| crystal | space group | functional | density of electronic states g(E) within roughly 0.4 eV on either side of the Fermi level [states/eV per atom] |
|---|---|---|---|
| ordered SrCd<sub>0.5</sub>Hg<sub>0.5</sub> | Fm-3m | SCAN | 0.651 |